First-principles data

crystal; space group; theory; remark; transverse speed of sound in a polycrystal [km/s]; elastic Debye temperature [K]
BiSbGeO5; Cm; DFT (PBEsol); -; 2.369; 321.9
GaCdZnNaO₄; I4̄, tetragonal; MACE-MPA-0 (machine-learned potential); -; 2.513; 349.1
Zn₂BeSeTeS; Cm, monoclinic; PET-OMat-S (machine-learned potential); -; 2.562; 302.5
InGeI2Br; Cm; DFT (PBEsol); -; 1.278; 130.2
ordered BeSiP₁.₅Sb₀.₅; C2, monoclinic; HSE06 hybrid DFT; -; 4.525; 564.7
CaFe2Al3; P4/mmm; DFT (PBEsol); doubtful: it relaxed to a cell whose proportions differ from the given one's by over 8%; 3.942; 528.9
Zr₂Hg₃Cs₂S₈; P1̄, triclinic; DFT (PBEsol); -; 1.203; 131.0
Hg₂AsI₂; P1̄, triclinic; rVV10; -; 1.063; 109.0